| formula | symmetry | case | method | calculated VBM–CBM gap [eV] | measured |
|---|---|---|---|---|---|
| KSbO2 | C2/c | - | HSE06 | 2.9 | - |
| BiAgS2 | R-3m | - | HSE06@PBE | 1.1 | BiAgS2 (phase not stated): band gap 0.9 eV (reflectivity) |
| GaN | - | - | HSE06@PBE | 3.2 | band gap 3.5 eV (hexagonal, 0 K) |
| (11-20) HfSiC2 surface | P6_3mc | 5.0 Å thin film | PBEsol | 0.2 | - |